Calculated properties

r2SCAN+rVV10 run on PbO (space group P63mc), sheet, 1 layer finished: orientationally averaged effective hole mass (harmonic average) = 1.596 m0
GGA-PBEsol run on ZrNbCAs (space group No. 164), (11-20) surface, t_film = 5.0 Å finished: surface energy per unit area = 2.4 J/m²
GGA-PBEsol run on InBNP (space group No. 8) finished: mean atomic volume = 16 A^3/atom
SCAN+rVV10 run on Ta₂NbW₂Mo₄ (space group No. 12), (1 0 0) surface, t_film = 19.3 Å finished: calculated VBM–CBM gap = 0.0 eV
HSE12 run on SrMnTeO₆ (space group No. 149), (11-20) surface, t_film = 10.2 Å finished: highest spin moment of any atom = 2.773 μB
optPBE-vdW run on In3GaTeSe3 (space group R3m) finished: calculated electronic gap between occupied and empty levels = 0.129 eV
r²SCAN run on Cu₂SiS₃, (010) slab, approximately 11 Å thick, indexed in the ordered unit cell, with O on the outermost S sites finished: electron affinity χ = 3.8 eV
GGA-PBEsol run on Ti₃PdAl₂, (100) slab, thickness ≈ 10 Å, indexed as {110} in the underlying tetragonal cell finished: cell length a = 4.158 Å, b-axis length = 11.74 Å, average nearest-neighbor distance ⟨d_NN⟩ = 2.658 Å, thickness excluding van der Waals radii = 7.542 Å
mBEEF run on Ge₂CSn₃Si₂ (space group No. 8) (remark: doubtful: it includes the strain energy of another functional's geometry) finished: formation energy = 0.3 eV/atom
GGA-PBEsol run on Ta₄WC₅, (100) slab, around 14 Å thick, {211} surface in the parent cubic setting, substitutional V on the outermost Ta sites finished: net spin moment = 0.1 μ_B/atom
optB88-vdW run on Sn2PtSe6 (space group P-31m) finished: mean atomic volume = 26 A^3/atom
HSE run on MgNi₂Al (space group No. 123), (1 1 0) surface, t_film = 4.1 Å finished: work function Φ = 4.1 eV
r2SCAN+D3(BJ) run on PoI₄ (space group No. 2), point defect Br(I) (2-fold site), site fraction 1/24 finished: calculated maximum bandgap in the neighbourhood of the Fermi energy = 1.781 eV, calculated electronic gap between occupied and empty levels = 1.781 eV
r2SCAN+D3(BJ) run on ZrPt₄S₅Se₅ (space group No. 8) finished: mean atomic volume = 21 A^3/atom
PBEsol+D3(BJ) run on MgCdS2 (space group P-4m2) finished: mean atomic volume = 23 A^3/atom
SOGGA run on YSc₂InN (space group No. 10) finished: average DOS within approximately ±0.4 eV of the Fermi level = 0.480 states/eV per atom
DFT-LDA run on Rh₂NiZn₃ (space group No. 164) finished: average DOS within approximately ±0.4 eV of the Fermi level = 0.578 states/eV per atom
HSE run on NbAlC (space group No. 129) finished: calculated VBM–CBM gap = 0.0 eV
r2SCAN+D3(BJ) run on Nb₃PdS₆ (space group No. 148), (11-20) surface, t_film = 5.8 Å finished: average DOS within approximately ±0.2 eV of the Fermi level = 0.340 states/eV per atom
mBEEF run on Ta3TiVC5 (space group R3m) finished: average DOS within approximately ±0.4 eV of the Fermi level = 0.348 states/eV per atom
r²SCAN run on FeAu₄ (space group No. 139), (0 0 1) surface, t_film = 9.9 Å finished: surface energy per unit area = 1.0 J/m²
EAM (force field) run on TaPt₂ (space group No. 62) (remark: doubtful: it relaxed to a cell whose proportions differ from the given one's by over 8%; without LO-TO splitting) finished: highest Γ-point phonon frequency = 154 cm^-1
HSE12 run on CrTiZrN₃ (space group No. 107), (1 1 0) surface, t_film = 6.5 Å finished: net spin moment = 0.5 μ_B/atom
r2SCAN+SOC run on Ti5WGe2Si2 (space group Cmmm), (010) surface, 8.7 Å film finished: average DOS within approximately ±0.2 eV of the Fermi level = 0.806 states/eV per atom